First-principles data

Q: What does hybrid DFT (HSE06) give for indium-site silver in ZB indium phosphide (charge-state-specific ground-state geometry)?
A: The change in formation energy at a hydrostatic volume change of -1.5% (charge 0) is -32 meV, the change in formation energy at a hydrostatic volume change of +1.5% (charge 0) is 28 meV, the change in formation energy at -2% biaxial strain in the (001) plane in the most favourable orientation (charge 0) is -183 meV, the change in formation energy at +2% biaxial strain in the (001) plane in the most favourable orientation (charge 0) is -39 meV, the change in formation energy at -1% strain under uniaxial stress along [110] in the most favourable orientation (charge 0) is -37 meV and the change in formation energy at +1% strain under uniaxial stress along [110] in the most favourable orientation (charge 0) is -39 meV.

Q: What does DD-PBE0 on HSE06 geometries give for an oxygen vacancy adjacent to hafnium-site lanthanum in ordered Hf0.5Zr0.5O2 (space group Pc) (polar orthorhombic phase, Hf and Zr in alternate (001) planes, charge 0, spin 1/2, on the O site with 2 Hf and 1 Zr at a mean 2.11 Å, about C1 symmetry, nucleus: O with 2 Hf at 2.08 to 2.33 Å and 2 Zr at 2.17 to 2.23 Å, 2.23 Å from the atom with the most spin)?
A: The isotropic ¹⁷O hyperfine coupling a is -13.9 MHz, the axial ¹⁷O hyperfine coupling b (A∥ = a + 2b) is -4.85 MHz and the net spin on the atom (in its Voronoi cell) is 0.078 electrons.

Task: estimate the DFT (r2SCAN) result for a freestanding [100]-oriented nanowire, 0.47 nm in diameter, of orthorhombic Cu3Al (space group Pmmn) (stoichiometry Al2Cu4, 6 atoms per cell along the wire, b longer than a) (remark: this method missed its lab check on elements' work functions).
Answer: work function 3.99 eV

Task: estimate the RPBE//r²SCAN+rVV10 result for the reaction La(HCOO)* + Cl* + HCOOH(g) → La(HCOO)2* + HCl(g) at a top La atom (originally bonded to 8 Cl) on (10-10) surface of LaCl3 (1.96 nm² slab cell) (remark: not checked against measurements).
Answer: reaction energy of the ligand's uptake 0.15 eV

Task: estimate the transition-state theory on rev-vdW-DF2//r²SCAN+rVV10 result for the reaction NH3(g) → NH2* + H* (dissociative adsorption; NH2 goes to the Ge atom and H to the Sn atom) at neighbouring atoms of two dimers in one row (bare Ge and bare Sn) on clean Ge(001)-2×1 (2.56 nm² cell) (remark: r2SCAN+rVV10 missed its lab check on barriers).
Answer: log10 of the rate of crossing the barrier in s⁻¹ (from the gas at 1 Torr, per free site, 300 °C) -1.8, log10 of the rate of crossing the barrier in s⁻¹ (from the gas at 1 Torr, per free site, 400 °C) -1.2, log10 of the rate of crossing the barrier in s⁻¹ (from the gas at 1 Torr, per free site, 500 °C) -0.8, log10 of the rate constant of crossing the barrier in s⁻¹ (from the adsorbed state, 300 °C) 0.8, log10 of the rate constant of crossing the barrier in s⁻¹ (from the adsorbed state, 400 °C) 2.5 and log10 of the rate constant of crossing the barrier in s⁻¹ (from the adsorbed state, 500 °C) 3.8

Q: What does rev-vdW-DF2 give for the band of the bend of OH bonded to two Al (the highest in wavenumber of 3 such; one mode per cell) at the reacting site before the step O-SiMe3* + AlMe3 → O-AlMe2* + SiMe4 (earlier: SiMe3(NMe2) binds at O-H and loses NMe2 as HNMe2) on hydroxylated α-Al2O3(0001), with 15.3 bridging OH per nm² (1.4 nm² cell) (remark: not checked against measurements)?
A: The infrared intensity (per cell, field normal to the surface) is 56 km/mol.

Task: estimate the DFT (r2SCAN) result for C on As's site at the Ga core of the Frank partial of vacancy type in GaAs (space group F-43m) (Burgers vector 1/3⟨111⟩, line along ⟨110⟩, fault plane (111), lowest core structure found, one defect per 16.0 Å of line) (remark: this method missed its lab check in Si; includes the potential of a charged line, which depends on the cell).
Answer: binding energy to the dislocation (positive if they attract, Fermi level 0.09 eV above the valence band) 0.65 eV and binding energy to the dislocation (positive if they attract, Fermi level 0.85 eV above the valence band) 0.38 eV

Q: What does r²SCAN+rVV10 give for the reaction Zn-O + H2 → Zn-H + H-O of one molecule with one Zn-O bond in amorphous Zn2SiO4 network (at one 2.01 Å bond picked for a low product, with the attacked Zn bonded to 5 O, and the leaving O to 1 Si and 2 Zn at angles of 95° and 140° to the bond, in the product) (remark: a learned potential made the glass; other bonds change too; reducing the cations instead may be far more favourable)?
A: The distance from the attacked Zn to the leaving O is 3.17 Å, the distance from the attacked Zn to the molecule's attacking H is 1.62 Å, the distance from the molecule's attacking H to the transferred H is 3.18 Å and the distance from the leaving O to the transferred H is 0.99 Å.

Task: estimate the rev-vdW-DF2 result for CHC(CF3)O/Rh(100).
Answer: shortest bond from adsorbate C to surface Rh 1.99 Å, shortest bond from adsorbate O to surface Rh 2.08 Å, C-H bond length within the adsorbate 1.10 Å, longest C-C bond length within the adsorbate 1.53 Å, C-O bond length within the adsorbate 1.35 Å and longest C-F bond length within the adsorbate 1.36 Å

Q: What does r²SCAN + transition-state theory give for oxygen vacancy in amorphous gallium–zinc oxide (Ga:Zn atomic ratio 1:2) (N = 156 atoms, sample 7) (remark: a learned potential made the glass; not checked against measurements; corrected for the glass's own relaxation)?
A: The log10 of the diffusivity's Arrhenius prefactor in cm²/s (charge +2, 100 to 400 °C) is -0.8.

Q: What does HSE06 on r²SCAN+rVV10 geometries give for Y-doped ferroelectric orthorhombic HfO2 (Pca2_1) with 12.5% of the cations substituted, the dopants clustered on neighboring sites and charge-compensating vacancies on 3.12% of the O sites (unclamped Hf28Y4O62 supercell, homogeneous polarization inversion via centrosymmetric Pbcm, O shifting across the cation planes)?
A: The calculated band gap (at the transition state) is 4.89 eV.

Task: estimate the DD-PBE0 on HSE06 geometries result for aluminum-site potassium in 2H-aluminum nitride (charge -1, spin 1/2, about Cs symmetry, nucleus: Al with 4 N at 1.88 to 1.90 Å, 3.2 Å from the atom with the most spin, mean of 2 alike) (remark: the isotropic part lacks core polarization).
Answer: isotropic ²⁷Al hyperfine coupling a 1.24 MHz and axial ²⁷Al hyperfine coupling b (A∥ = a + 2b) 0.53 MHz

Task: estimate the DFT-LDA result for a SrTiO3-based perovskite alloy with 2 Bi on the Sr sublattice and 2 Sc on the Ti sublattice per 8 formula units (one quasi-random supercell, σ = 0, SG Cc, pseudocubic setting a ≤ b ≤ c, one domain, 0 K, clamped (constant strain)) (remark: the same calculation in r2SCAN+rVV10 missed its lab check; seems to include a switch that may be irreversible; the cell is polar, so this may be a frozen ferroelectric's response; omits the quantum motion that keeps real SrTiO3 non-polar).
Answer: permittivity between fields of ±1 MV/cm (along a) 260, polarization induced by 1 MV/cm (along a, in the stiffer sense) 6.84 μC/cm², energy density stored at 1 MV/cm (along a, in the stiffer sense) 3.18 J/cm³, polarization induced by 1 MV/cm (along a, in the softer sense) 38.98 μC/cm² and energy density stored at 1 MV/cm (along a, in the softer sense) 2.61 J/cm³

Q: What does HSE06 on r²SCAN geometries give for an O atom (bonded to 2 Ga and 1 Zn; 3.99 Å from the defect) at interstitial H (charge -1; as a hydroxyl; nearest metals Zn at 2.4 Å, Zn at 2.6 Å, Ga at 2.7 Å, In at 2.7 Å and In at 3.0 Å) in a-In–Ga–Zn–O with cation ratio In:Ga:Zn = 3:2:1 (remark: such values missed their lab check; a learned potential made the glass; metals trap two of the electrons, and in HSE06 such forms are almost never as stable as charge +1; includes a lasting rearrangement of the glass)?
A: The quadrupole coupling C_Q of ¹⁷O is 5.56 MHz.

Q: What does DFT (r2SCAN) give for substitutional Y on the Ga site at a mixed-type threading dislocation with b = a + c in hexagonal gallium nitride (GaN) (space group P6_3mc) (b = 1/3⟨11-23⟩, line direction [0001], slip plane (1-100), lowest-energy core found, one defect every 10.4 Å along the line) (remark: this method missed its lab check in Si; may not be converged with the cell's size)?
A: The binding energy to the dislocation (positive if they attract, charge 0) is 2.28 eV.

Task: estimate the transition-state theory on r²SCAN+rVV10 result for the reaction Si-C + H2S → Si-SH + H-C of one molecule with one Si-C bond in organosilicate glass (SiCOH) with CH2 as a quarter of its bridges (modelled as Si32C16O48H32) (at one 1.85 Å bond picked as typical, with the attacked Si bonded to 2 O and 2 C, and the leaving C to 2 H and 2 Si at angles of 110°, 110° and 111° to the bond) (remark: not checked against measurements; the glass is a bond-switching model; no tunnelling or back reaction).
Answer: log10 of the prefactor in s⁻¹ (including the zero-point term, 25 °C) 12.1, log10 of the rate constant in s⁻¹ (once the molecule is beside the bond, 400 °C) -9.1, log10 of the rate per bond in s⁻¹ (in equilibrium with the gas at 1 bar, 400 °C) -11.8, log10 of the prefactor in s⁻¹ (including the zero-point term, 400 °C) 11.7, log10 of the rate constant in s⁻¹ (once the molecule is beside the bond, 900 °C) -0.4 and log10 of the rate per bond in s⁻¹ (in equilibrium with the gas at 1 bar, 900 °C) -4.5